Simulation summary

## Sn3Sb2Se6 in #162, (10-10) slab, t_film = 12.1 Å
HSE12s results
remark: doubtful: the cell's symmetry or starting geometry may have kept it from a lower structure
theoretical band gap Eg: 0.0 eV

## Ag2Cu7Al3 in Imm2, (010) surface, 16.6 Å film
HISS results
theoretical band gap Eg: 0.0 eV

## GaCd2AgO4 in #121, (100) slab, t_film = 12.8 Å
HSE06 hybrid DFT results
theoretical band gap Eg: 1.3 eV

## Cu2Au5 in #15, (001) slab, t_film = 7.3 Å
HSE06 hybrid DFT results
theoretical band gap Eg: 0.0 eV

## Mg2CaPAs in #156
evGW0@r²SCAN results
theoretical band gap Eg: 2.4 eV

## SnVNbTi in #216, (110) slab, t_film = 9.1 Å
PBEsol+DMFT results
theoretical band gap Eg: 0.0 eV

## RhAsTe in #29, (010) slab, t_film = 12.3 Å
HSEsol results
theoretical band gap Eg: 0.8 eV

## Ni2TaMg in #123, (110) slab, t_film = 6.5 Å
HSE06 hybrid DFT results
theoretical band gap Eg: 0.0 eV